Computed values

| compound | symmetry | system | experiment | functional | remark | CBM effective mass [m_0] |
|---|---|---|---|---|---|---|
| IGZO (InGaZnO4) | R3m, #160 | -1% equibiaxial strain in (0001) | unstrained InGaZnO4 (amorphous): electron mass = 0.34 m_e | PBE | - | 0.20 |
| YAlN2 | P3m1 | - | - | PBEsol | - | 0.31 |
| GeO | Cmc21 | - | - | rev-vdW-DF2 | - | 0.39 |
| HZO (HfZrO4) | C2/m, #12 | -0.5% equibiaxial strain in (010) | - | PBE | - | 0.87 |
| BST50 (BaSrTi2O6) | P4/mmm, #123 | -1.5% equibiaxial strain in (110) | - | r²SCAN | - | 0.61 |
| gadolinium scandate (GdScO3) | P3m1, #156 | in the GdLuO3 lattice | - | PBEsol | doubtful | 2.90 |
| Sr2ZrHfO6 | P4/mbm | - | - | PBEsol | - | 0.67 |
| Ge3Si11 | Imm2 | +3% uniaxial strain along [100] | - | GFN1-xTB (tight binding) | doubtful: the gap is so narrow that the bands may be inverted | 0.37 |